crystal; symmetry; functional; calculated bandgap [eV]
Mo2W3Al3; Cmm2; HSEsol; 0.00